Relaxed structures from a DFT study of interstitial C near the interface of amorphous Al2O3 on amorphous InGaZn4O7

They can include metastable forms and reference structures, such as a clean host or a free molecule. Learned potentials proposed many of the starting structures, and made any amorphous part.

A periodic cell (Al52CGa11In11O155Zn44, charge +2), relaxed in r2SCAN:
274
Lattice="11 0 0 0 11 0 0 0 25.5228" pbc="T T T"
Zn 0.49 1.113 0.13
Al 3.762 1.51 0.129
Zn 3.904 4.519 0.052
O 8.516 7.724 0.147
O 2.39 0.474 0.205
Al 10.696 4.388 0.398
Zn 2.171 7.056 0.409
Zn 5.145 8.619 0.432
Ga 6.65 0.538 0.59
O 5.702 4.244 0.7
O 6.972 9.746 0.681
O 3.28 8.874 0.807
In 7.431 5.397 0.888
Zn 10.199 7.23 0.995
O 3.041 5.674 1.367
O 6.041 7.154 1.417
Zn 8.697 2.174 1.558
O 4.1 1.935 1.788
O 10.497 1.476 1.875
O 0.896 7.498 2.127
O 6.92 1.313 2.204
O 10.96 4.381 2.172
In 7.742 8.312 2.17
O 7.892 3.775 2.358
Zn 4.519 6.435 2.417
O 8.774 6.417 2.355
In 5.756 3.171 2.533
Zn 1.488 5.572 2.6
Zn 2.475 8.869 2.697
Zn 10.792 10.798 2.808
Ga 3.114 0.919 3.041
O 9.596 9.234 2.956
O 1.744 10.621 3.061
Zn 0.408 2.682 3.213
O 4.883 4.89 3.509
O 3.865 7.858 3.646
In 9.078 4.772 3.745
Zn 10.687 7.743 3.723
O 7.017 9.469 3.695
O 2.242 2.385 3.832
O 4.473 10.923 3.791
Zn 6.384 0.49 3.877
O 5.456 2.428 4.548
O 2.028 5.432 4.48
Zn 5.285 8.936 4.505
Ga 8.722 9.955 4.615
O 10.345 0.101 4.788
O 10.32 3.312 4.785
In 3.456 3.794 4.809
Zn 5.75 5.784 4.99
O 10.056 6.27 4.989
O 1.069 8.369 4.955
Zn 2.714 7.237 5.132
O 7.636 5.051 5.333
Zn 1.106 10.335 5.299
O 7.729 0.366 5.36
Zn 4.426 0.623 5.667
O 6.43 7.412 5.656
In 0.465 4.814 5.794
O 9.057 8.578 5.781
Zn 9.518 1.546 5.907
Ga 8.2 6.857 5.984
O 2.577 0.296 6.17
In 6.523 3.254 6.249
O 4.71 4.629 6.213
O 5.067 9.785 6.24
O 1.946 3.572 6.679
In 10.848 7.966 6.727
O 3.383 7.7 6.866
Zn 6.707 10.769 6.936
Zn 1.609 1.642 7.042
O 5.528 1.437 7.127
O 8.279 2.441 7.125
Zn 5.468 8.167 7.317
Zn 3.015 9.621 7.341
O 0.905 9.568 7.431
O 0.676 6.155 7.454
O 10.793 1.488 7.58
O 8.876 6.913 7.769
Zn 4.759 5.069 8.089
O 6.33 3.994 8.287
Zn 2.468 6.788 8.253
O 6.818 9.535 8.416
Zn 9.757 2.858 8.519
Ga 2.046 3.827 8.546
Zn 4.295 1.161 8.592
O 5.662 6.726 8.583
Zn 0.133 10.857 8.637
Zn 7.041 2.257 8.773
O 2.648 2.121 8.931
Zn 7.349 5.6 8.923
Zn 10.303 5.711 8.949
O 3.933 10.278 8.948
O 3.17 5.11 9.19
In 8.42 8.492 9.247
O 8.86 4.454 9.331
O 0.452 3.991 9.404
O 9.605 10.142 9.679
O 2.393 7.73 9.867
O 5.74 1.347 9.967
O 8.614 2.014 10.045
Zn 5.739 10.194 10.066
O 10.45 7.157 10.239
O 1.227 10.974 10.26
Zn 5.559 7.276 10.424
O 7.563 7.034 10.459
In 2.892 9.603 10.693
Ga 8.616 0.352 10.805
In 2.191 1.695 10.996
Ga 1.093 7.266 11.042
Ga 8.457 3.655 11.075
Zn 3.482 5.107 11.235
O 6.636 3.9 11.324
O 4.804 8.835 11.279
O 7.274 10.247 11.272
Ga 5.459 2.461 11.377
Zn 0.438 4.38 11.358
Zn 10.86 10.023 11.412
O 3.765 3.188 11.629
O 3.491 0.302 11.85
O 9.637 4.918 11.821
Zn 9.019 6.906 11.751
O 1.708 5.765 12.03
O 4.95 6.125 11.951
O 1.209 8.804 12.047
O 9.793 0.4 12.207
O 0.766 2.655 12.168
Zn 6.49 5.295 12.737
O 9.391 8.596 12.67
O 8.455 2.607 12.821
Zn 4.733 7.812 12.989
Zn 7.761 9.56 13.005
O 5.66 1.594 13.105
Ga 10.199 1.985 13.124
Al 4.158 0.503 13.435
O 8.005 6.173 13.616
Zn 0.014 8.539 13.661
Zn 9.674 5.234 13.767
Zn 4.279 3.284 13.904
O 3 7.496 13.863
Ga 7.106 2.441 14.045
Al 1.98 6.052 13.972
Zn 1.617 2.621 14.133
O 2.692 4.415 14.207
O 0.208 6.613 14.195
O 6.315 8.229 14.163
O 6.163 4.069 14.305
O 4.229 9.93 14.325
O 0.253 1.201 14.375
O 3.265 1.624 14.376
O 10.46 3.639 14.351
O 7.166 10.58 14.568
O 1.221 9.557 14.84
Al 2.852 8.881 14.918
Al 7.595 7.254 14.959
Al 5.783 9.676 15.251
Al 0.344 10.943 15.502
O 7.739 1.877 15.69
O 9.091 7.75 15.798
Al 8.102 0.18 15.895
O 9.67 10.39 15.871
Al 5.852 4.72 16.031
O 4.361 5.713 15.988
O 1.808 6.008 15.988
Al 0.133 6.668 16.017
O 4.52 3.266 16.092
Al 10.675 3.697 16.065
Al 2.943 4.433 16.089
O 1.439 3.235 16.212
O 6.943 6.308 16.313
O 5.254 0.083 16.534
O 10.03 5.353 16.505
O 3.176 8.383 16.579
O 6.463 8.912 16.729
Al 4.704 1.728 16.914
Al 9.717 8.948 16.883
O 0.827 0.441 17.046
O 7.295 4.075 17.025
O 0.294 8.146 17.066
O 9.789 2.742 17.187
Al 3.466 6.521 17.341
Al 1.524 1.932 17.428
Al 8.406 5.399 17.396
Al 7.867 2.426 17.497
O 7.71 0.142 17.673
Al 6.414 7.505 17.84
Al 1.887 8.631 17.795
O 3.202 1.501 17.854
O 3.052 4.723 17.895
Al 6.064 10.312 17.975
O 5.992 2.245 18.088
O 4.99 6.608 18.404
O 7.797 6.642 18.649
O 2.386 7.184 18.62
O 9.358 9.394 18.573
O 0.99 2.899 18.817
O 2.181 10.006 18.82
O 9.181 4.583 18.939
Al 10.128 3.051 19.035
O 8.716 1.929 19.124
O 5.906 8.891 19.072
Al 8.903 0.157 19.207
Al 3.241 0.363 19.219
Al 2.286 4.112 19.308
O 5.003 0.185 19.411
Al 5.386 3.038 19.494
Al 9.888 8.361 19.879
O 3.666 3.045 20.04
O 6.082 4.589 20.044
O 1.092 5.24 20.094
Al 8.334 5.605 20.051
Al 5.045 6.017 20.051
O 0.609 8.361 20.071
O 10.619 0.2 20.284
Al 1.966 6.95 20.326
Al 1.134 10.064 20.391
Al 4.883 8.8 20.519
O 7.683 10.915 20.504
O 9.504 6.791 20.647
O 3.457 5.754 20.693
O 2.332 0.422 20.751
Al 6.064 0.47 20.917
O 10.546 3.01 20.921
O 5.961 2.274 21.035
O 3.159 8.496 20.985
O 5.695 7.284 21.177
O 9.22 9.118 21.361
Al 0.498 4.367 21.478
O 7.958 4.944 21.646
Al 10.774 1.423 21.657
O 5.287 10.031 21.704
Al 3.829 2.835 21.835
Al 6.506 3.86 21.859
O 2.168 3.739 22.129
Al 8.417 10.54 22.112
O 1.693 6.745 22.177
Al 9.284 7.581 22.182
O 1.018 9.877 22.348
Al 2.367 0.315 22.53
O 4.78 4.236 22.465
Al 3.258 5.511 22.523
O 9.319 1.047 22.588
O 3.964 1.235 22.615
Al 2.669 8.289 22.75
O 6.852 0.407 22.918
O 1.111 1.553 22.936
O 10.597 4.967 22.909
O 7.71 7.357 22.962
Al 5.665 7.478 22.971
O 7.58 3.252 23.24
O 3.996 7.079 23.227
Al 8.83 4.59 23.414
O 10.469 7.642 23.402
Al 5.074 10.744 23.372
Al 7.98 1.619 23.629
C 7.604 6.189 23.61
O 3.275 9.982 23.556
Al 0.743 6.363 23.723
Al 10.8 9.384 23.672
O 8.923 9.752 23.723
Al 1.777 3.283 23.908
O 6.404 6.047 24
O 5.97 8.907 24.049
O 2.258 5.166 24.074
O 1.738 8.095 24.344
O 3.3 2.889 24.715
Al 7.721 8.985 24.748
O 5.133 0.535 25.047
O 0.504 3.051 25.118
O 0.403 10.158 25.115
Al 2.222 9.783 25.16
O 8.108 1.367 25.335
O 9.037 4.43 25.258
O 0.263 6.005 25.443

A periodic cell (Al52CGa11In11O155Zn44, charge +2), relaxed in HSE06:
274
Lattice="11 0 0 0 11 0 0 0 25.5228" pbc="T T T"
O 2.249 0.309 0.035
Zn 2.497 6.736 0.015
Al 3.671 1.325 0.051
O 5.654 3.964 0.129
Zn 3.633 4.297 0.105
Zn 0.567 1.268 0.172
Al 10.662 4.576 0.305
Zn 5.059 8.52 0.295
Ga 6.7 0.473 0.469
In 7.192 5.504 0.538
O 7.144 9.689 0.513
Zn 10.974 8.1 0.586
C 9.146 7.416 0.745
O 3.223 8.755 0.72
Zn 8.651 2.245 1.431
O 3.041 5.595 1.407
O 6.007 7.189 1.481
O 4.021 1.889 1.699
O 10.451 1.522 1.845
O 8.774 6.702 1.775
O 6.92 1.302 2.102
O 7.762 3.986 2.119
O 10.81 4.482 2.116
In 7.527 8.592 2.212
O 0.934 7.663 2.252
In 5.724 3.112 2.386
Zn 1.345 5.748 2.486
Zn 4.414 6.505 2.467
Zn 2.458 8.93 2.573
Zn 10.75 10.873 2.864
Ga 3.062 0.961 3.046
O 9.43 9.332 2.986
O 1.709 10.684 2.959
Zn 0.379 2.78 3.128
O 4.867 4.833 3.343
In 8.994 4.661 3.665
Zn 10.6 7.84 3.696
O 3.791 7.918 3.656
O 2.213 2.472 3.762
O 6.879 9.605 3.782
O 4.417 0.037 3.85
Zn 6.357 0.632 3.914
O 5.703 2.487 4.405
O 1.931 5.504 4.399
Zn 5.184 8.96 4.552
O 10.272 3.33 4.719
In 3.34 3.915 4.717
O 9.899 6.243 4.731
Ga 8.669 10.011 4.673
O 10.296 0.129 4.813
Zn 5.747 5.701 4.885
O 0.899 8.38 5.049
Zn 2.574 7.335 5.114
O 7.603 5.026 5.247
O 7.713 0.395 5.444
Zn 0.965 10.312 5.449
O 6.362 7.364 5.575
Zn 4.289 0.548 5.727
In 0.375 4.882 5.706
O 9.001 8.55 5.716
Ga 8.134 6.847 5.918
Zn 9.46 1.549 5.982
O 4.653 4.605 6.1
O 2.452 0.281 6.21
In 6.48 3.212 6.23
O 5.02 9.771 6.28
O 1.837 3.637 6.635
In 10.711 8 6.821
O 3.286 7.727 6.854
Zn 6.615 10.813 6.978
O 5.398 1.466 7.051
Zn 1.563 1.703 7.057
O 8.228 2.485 7.166
Zn 5.419 8.156 7.306
O 0.549 6.161 7.381
Zn 2.912 9.615 7.435
O 0.787 9.581 7.489
O 10.742 1.506 7.599
O 8.816 6.954 7.714
Zn 4.69 5.106 7.995
O 6.26 4.038 8.206
Zn 2.366 6.801 8.235
O 6.757 9.553 8.429
Ga 1.973 3.866 8.519
Zn 4.258 1.226 8.62
Zn 9.738 2.881 8.576
O 5.614 6.731 8.565
Zn 0.085 10.905 8.705
Zn 7.038 2.395 8.848
O 2.568 2.156 8.891
Zn 7.285 5.613 8.929
Zn 10.233 5.721 8.98
O 3.866 10.341 8.965
O 3.113 5.147 9.114
In 8.342 8.536 9.273
O 0.394 4.038 9.401
O 8.782 4.474 9.361
O 9.54 10.162 9.685
O 2.301 7.794 9.818
O 5.728 1.405 9.95
O 8.597 2.052 10.096
Zn 5.683 10.234 10.099
O 10.424 7.173 10.236
O 1.185 0.003 10.306
O 7.534 7.06 10.447
Zn 5.52 7.271 10.425
In 2.844 9.624 10.713
Ga 8.58 0.378 10.827
In 2.174 1.714 11.006
Ga 1.067 7.287 11.049
Ga 8.438 3.682 11.143
O 4.748 8.835 11.247
O 6.614 3.907 11.341
Zn 3.462 5.111 11.262
O 7.241 10.27 11.278
Ga 5.422 2.478 11.405
Zn 0.421 4.403 11.392
O 3.72 3.191 11.489
Zn 10.8 10.009 11.454
O 3.517 0.327 11.81
O 9.62 4.948 11.847
Zn 8.986 6.939 11.771
O 1.699 5.792 12.024
O 4.941 6.138 11.958
O 1.202 8.819 12.049
O 9.758 0.428 12.212
O 0.725 2.662 12.151
O 9.426 8.646 12.644
Zn 6.468 5.298 12.785
O 8.459 2.651 12.887
Zn 4.726 7.846 12.992
Zn 7.764 9.577 13.018
O 5.652 1.619 13.12
Ga 10.189 1.99 13.144
Al 4.134 0.533 13.417
O 8.003 6.229 13.611
Zn 0.029 8.566 13.708
Zn 9.668 5.274 13.812
O 3.002 7.535 13.882
Al 2.007 6.076 14.039
Ga 7.115 2.421 14.114
Zn 4.308 3.266 14.074
O 6.349 8.319 14.087
Zn 1.573 2.681 14.154
O 2.712 4.43 14.218
O 0.224 6.653 14.236
O 3.204 1.668 14.272
O 6.178 4.06 14.33
O 4.227 9.978 14.324
O 0.218 1.234 14.408
O 10.516 3.707 14.393
O 7.214 10.634 14.585
O 1.239 9.621 14.85
Al 2.856 8.921 14.945
Al 7.564 7.308 14.969
Al 5.795 9.752 15.225
Al 0.365 10.996 15.557
O 7.798 1.88 15.757
O 9.034 7.817 15.836
O 9.709 10.415 15.941
Al 8.123 0.173 15.962
Al 5.884 4.765 16.049
O 4.338 5.681 15.987
O 1.828 6.011 15.994
Al 10.745 3.762 16.108
Al 2.959 4.426 16.135
Al 0.184 6.696 16.06
O 4.583 3.24 16.151
O 6.816 6.357 16.224
O 1.482 3.257 16.252
O 5.328 0.155 16.523
O 10.09 5.407 16.578
O 3.177 8.402 16.588
O 6.357 8.884 16.672
Al 9.724 8.959 16.948
O 7.377 4.139 16.975
O 0.883 0.534 17.067
Al 4.83 1.77 17.085
O 0.317 8.178 17.063
O 9.838 2.863 17.245
Al 3.481 6.495 17.363
Al 1.598 1.996 17.515
Al 7.951 2.521 17.515
Al 8.524 5.358 17.521
O 7.727 0.002 17.708
Al 6.404 7.444 17.771
Al 1.906 8.634 17.817
O 3.27 1.528 17.911
O 3.062 4.72 17.916
Al 6.072 10.225 17.928
O 6.152 2.312 18.197
O 4.993 6.562 18.402
O 7.752 6.581 18.559
O 2.398 7.175 18.607
O 9.478 9.43 18.649
O 2.199 10.021 18.821
O 1.077 2.93 18.918
O 8.777 1.888 19.086
Al 10.178 3.068 19.093
O 9.148 4.565 19.087
O 5.98 8.817 19.052
Al 8.935 0.13 19.208
Al 3.302 0.331 19.205
O 5.057 0.1 19.269
Al 2.472 4.166 19.443
Al 5.717 3.084 19.697
O 6.415 4.678 20.048
Al 5.146 5.912 20.025
Al 10.001 8.49 20.026
O 3.912 3.096 20.082
O 1.115 5.268 20.066
Al 8.159 5.619 20.125
O 0.722 8.388 20.122
O 10.683 0.241 20.259
Al 1.998 6.933 20.304
O 9.318 6.99 20.439
Al 1.182 10.123 20.395
Al 5.008 8.646 20.518
O 7.753 10.802 20.539
O 3.536 5.575 20.627
Al 6.086 0.311 20.752
O 2.453 0.419 20.765
O 10.519 3.02 20.949
O 3.281 8.343 20.946
O 5.872 2.019 21.114
O 5.787 7.144 21.137
Al 0.555 4.349 21.426
Al 10.756 1.416 21.649
O 9.547 9.18 21.617
O 5.302 9.986 21.628
Al 4.226 2.587 21.793
O 8.354 5.558 22.013
O 2.154 3.758 22.079
O 1.794 6.622 22.129
Al 9.004 7.31 22.146
Al 8.428 10.47 22.182
O 0.992 10.018 22.326
Al 2.355 0.296 22.546
O 9.254 1.096 22.517
Al 3.254 5.332 22.476
O 4.671 4.043 22.75
Al 2.915 8.087 22.689
O 3.96 1.132 22.774
O 1.08 1.579 22.943
O 7.562 7.997 22.852
O 10.769 4.818 22.969
Al 5.925 7.217 22.972
O 6.874 0.257 23.058
O 4.159 6.859 23.154
O 7.558 3.345 23.338
Al 8.948 4.579 23.312
O 10.383 7.488 23.277
Al 10.64 9.293 23.34
Al 5.069 10.59 23.341
Al 7.926 1.629 23.534
O 3.279 9.844 23.47
Al 0.743 6.357 23.625
Al 1.675 3.233 23.789
Al 6.031 4.177 23.83
O 8.991 9.9 23.872
O 2.34 5.101 24.11
O 6.457 5.851 24.055
O 5.745 8.856 24.075
O 1.88 7.902 24.176
Al 7.606 8.95 24.372
O 3.079 2.718 24.764
Al 2.188 9.588 24.977
O 0.372 9.665 25.03
O 5.092 0.385 25.089
O 0.426 3.142 25.118
O 9.026 4.717 25.106
O 8.046 1.49 25.265
O 0.408 6.122 25.428
O 8.268 7.459 25.352

A periodic cell (Al52CGa11In11O155Zn44, charge +2), relaxed in HSE06:
274
Lattice="11 0 0 0 11 0 0 0 25.5228" pbc="T T T"
Al 3.754 1.475 0.037
O 2.369 0.444 0.065
Zn 0.528 1.151 0.105
Zn 3.587 4.476 0.089
C 10.027 7.213 0.102
O 5.632 3.98 0.212
Zn 5.075 8.482 0.225
Al 10.554 4.399 0.322
Zn 2.231 7.113 0.401
O 7.272 9.623 0.396
Ga 6.724 0.388 0.532
In 7.335 5.479 0.699
O 3.276 8.89 0.758
Zn 10.811 8.781 0.988
O 5.981 7.187 1.3
O 3 5.703 1.396
Zn 8.665 2.152 1.502
O 4.059 1.951 1.711
O 10.491 1.514 1.834
In 7.752 8.325 2.018
O 6.896 1.215 2.145
O 10.902 4.474 2.074
O 1.107 7.649 2.142
O 7.823 3.784 2.182
In 5.778 3.108 2.336
O 8.312 6.402 2.439
Zn 4.494 6.519 2.395
Zn 1.396 5.683 2.598
O 9.722 9.232 2.598
Zn 2.583 8.979 2.696
O 1.744 10.698 2.94
Zn 10.806 10.922 2.88
Ga 3.085 0.986 2.999
Zn 0.373 2.784 3.119
O 4.951 4.862 3.277
O 7.065 9.527 3.536
In 8.978 4.809 3.65
Zn 10.66 7.754 3.646
O 3.906 7.902 3.659
O 4.404 0.013 3.824
O 2.218 2.462 3.764
Zn 6.288 0.628 3.921
O 5.566 2.532 4.406
O 2.085 5.444 4.429
Zn 5.403 8.905 4.471
In 3.51 3.83 4.633
Ga 8.585 9.978 4.594
O 10.233 3.276 4.691
O 10.226 6.151 4.744
O 10.198 0.028 4.755
Zn 5.809 5.698 4.817
O 0.996 8.367 4.958
Zn 2.681 7.3 5.106
O 7.666 5.103 5.332
O 7.647 0.361 5.388
O 9.051 8.395 5.376
Zn 0.892 10.264 5.452
O 6.285 7.379 5.596
Zn 4.212 0.404 5.734
In 0.481 4.754 5.68
Zn 9.427 1.591 5.889
Ga 8.029 6.893 5.94
O 4.699 4.641 6.081
O 5.144 9.75 6.179
O 2.381 0.19 6.255
In 6.417 3.199 6.251
In 10.72 7.837 6.637
O 1.883 3.564 6.67
O 3.248 7.754 6.891
O 5.325 1.441 7.021
Zn 6.604 10.839 6.989
Zn 1.549 1.665 7.08
O 8.157 2.419 7.147
Zn 5.298 8.184 7.307
O 0.573 6.078 7.399
O 0.621 9.496 7.438
O 10.694 1.478 7.543
Zn 2.694 9.566 7.535
O 8.85 7.083 7.644
Zn 4.673 5.123 7.97
O 6.213 4.007 8.246
Zn 2.324 6.758 8.241
Zn 9.701 2.857 8.537
Ga 1.974 3.838 8.537
O 5.611 6.743 8.548
O 6.76 9.604 8.465
Zn 4.229 1.177 8.605
Zn 0.003 10.867 8.664
Zn 7.003 2.353 8.849
O 2.554 2.122 8.909
O 3.832 10.29 8.934
Zn 7.231 5.571 8.976
Zn 10.259 5.7 8.967
O 3.112 5.13 9.122
In 8.353 8.526 9.218
O 8.78 4.481 9.314
O 0.388 3.992 9.414
O 9.499 10.165 9.72
O 2.285 7.799 9.803
O 5.687 1.384 9.953
O 8.579 2.054 10.089
Zn 5.7 10.236 10.121
O 10.419 7.149 10.235
O 1.168 10.979 10.244
O 7.53 7.067 10.418
Zn 5.51 7.283 10.411
In 2.84 9.62 10.719
Ga 8.562 0.391 10.865
In 2.14 1.696 10.995
Ga 1.06 7.288 11.043
Ga 8.431 3.677 11.126
O 6.607 3.903 11.335
Zn 3.461 5.099 11.263
O 4.747 8.84 11.25
Ga 5.401 2.476 11.402
Zn 0.412 4.404 11.387
Zn 10.793 10.011 11.424
O 7.192 10.359 11.373
O 3.701 3.18 11.489
Zn 8.978 6.951 11.747
O 3.473 0.321 11.833
O 9.601 4.945 11.827
O 4.938 6.143 11.947
O 1.694 5.795 12.024
O 1.191 8.823 12.041
O 9.788 0.447 12.207
O 0.731 2.671 12.158
O 9.408 8.653 12.635
Zn 6.458 5.297 12.779
O 8.454 2.65 12.892
Zn 4.718 7.844 12.995
Zn 7.753 9.573 13.045
O 5.634 1.636 13.133
Ga 10.193 2.007 13.148
Al 4.115 0.541 13.432
O 7.987 6.235 13.611
Zn 0.014 8.591 13.697
Zn 9.659 5.297 13.791
O 2.992 7.545 13.883
Al 1.994 6.086 14.024
Ga 7.11 2.432 14.12
Zn 1.584 2.711 14.149
Zn 4.314 3.263 14.101
O 6.323 8.304 14.12
O 2.744 4.458 14.221
O 0.211 6.676 14.219
O 3.2 1.677 14.305
O 6.179 4.078 14.344
O 4.212 9.984 14.335
O 0.225 1.269 14.418
O 10.53 3.745 14.374
O 7.203 10.611 14.62
O 1.226 9.635 14.855
Al 7.559 7.307 14.976
Al 2.842 8.925 14.955
Al 5.769 9.748 15.246
Al 0.372 0.027 15.559
O 7.782 1.886 15.771
O 9.023 7.866 15.808
O 9.714 10.456 15.95
Al 8.112 0.181 15.978
O 4.362 5.726 16.031
O 1.804 6.01 15.974
Al 0.174 6.708 16.042
Al 10.749 3.81 16.09
Al 2.956 4.479 16.144
Al 5.883 4.77 16.07
O 1.487 3.3 16.245
O 4.589 3.27 16.182
O 6.891 6.353 16.29
O 5.316 0.176 16.528
O 10.054 5.443 16.563
O 3.164 8.412 16.601
O 6.265 8.865 16.711
Al 9.736 8.983 16.923
O 7.354 4.14 16.985
O 0.896 0.566 17.067
Al 4.832 1.789 17.115
O 0.314 8.172 17.064
O 9.855 2.888 17.209
Al 3.529 6.521 17.429
Al 1.598 2.038 17.498
Al 7.972 2.554 17.517
Al 8.464 5.412 17.497
O 7.704 10.956 17.71
Al 6.417 7.474 17.848
Al 1.894 8.637 17.83
O 3.259 1.568 17.928
O 3.061 4.761 17.935
Al 6.032 10.223 17.931
O 6.156 2.322 18.242
O 5.022 6.58 18.48
O 7.785 6.633 18.626
O 9.491 9.407 18.627
O 2.434 7.213 18.651
O 2.143 10.034 18.831
O 1.077 2.966 18.907
O 8.825 1.863 19.027
O 9.094 4.533 19.043
Al 10.185 3.085 19.057
O 5.99 8.854 19.125
O 5.004 0.119 19.23
Al 8.924 0.106 19.179
Al 3.245 0.343 19.199
Al 2.459 4.194 19.457
Al 5.702 3.123 19.725
Al 9.984 8.359 19.954
O 3.899 3.15 20.128
O 6.413 4.703 20.085
O 1.141 5.31 20.097
Al 5.167 5.958 20.126
O 0.71 8.386 20.137
Al 8.188 5.583 20.154
O 10.626 0.236 20.33
Al 2.029 6.976 20.352
Al 1.128 10.119 20.419
O 9.477 6.813 20.488
O 7.737 10.925 20.524
Al 5.021 8.688 20.606
Al 6.056 0.36 20.661
O 3.548 5.638 20.702
O 2.41 0.428 20.767
O 10.522 3.069 20.916
O 3.295 8.384 21.033
O 5.848 2.035 21.143
O 5.801 7.197 21.247
Al 0.511 4.414 21.443
O 9.307 9.067 21.408
Al 10.756 1.488 21.648
O 5.29 10.107 21.625
Al 4.228 2.644 21.843
O 8.256 5.578 22.043
O 2.116 3.835 22.132
Al 8.988 7.355 22.148
Al 8.605 10.542 22.051
O 1.804 6.69 22.182
O 0.963 10.024 22.345
Al 2.331 0.329 22.542
O 9.241 1.2 22.501
Al 3.216 5.379 22.547
O 3.931 1.177 22.801
O 4.643 4.099 22.825
Al 2.903 8.114 22.788
O 1.076 1.611 22.93
O 10.674 4.87 22.965
Al 5.948 7.203 23.098
O 7.605 7.951 23.075
O 7.008 0.051 23.222
O 10.432 7.56 23.219
Al 8.832 4.56 23.327
O 4.136 6.867 23.274
Al 5.019 10.63 23.35
O 7.459 3.279 23.351
Al 10.799 9.297 23.517
O 3.237 9.894 23.491
Al 7.937 1.59 23.609
Al 0.727 6.369 23.614
O 9.16 9.934 23.741
Al 1.653 3.268 23.82
Al 6.005 4.184 23.945
O 5.649 8.943 23.999
Al 7.507 9.36 24.132
O 2.101 5.186 24.192
O 6.506 5.834 24.158
O 1.758 8.01 24.285
O 3.115 2.86 24.758
O 5.147 0.474 25.07
O 0.409 3.072 25.105
O 8.947 4.44 25.128
Al 2.265 9.749 25.058
O 0.436 10.017 25.126
O 8.083 1.408 25.322
O 10.888 6.168 25.393
O 8.811 7.083 25.507
